First-principles data

Crystal  Symmetry  Method  Remark  Maximum directional electron effective mass [mₑ]  Hole effective mass in the heaviest direction [mₑ]
Bi4Y3O8Cl5  P4mm  r2SCAN+rVV10  or more  50  50